Simulation summary

At the SG4 level, Al$_2$Cu$_2$NiPtTi$_2$ (P-4m2) shows an average volume per atom of 13 Å³/atom.

According to BEEF-vdW, YGaTe3 (Cmc21) has an average volume per atom of 37 Å³/atom.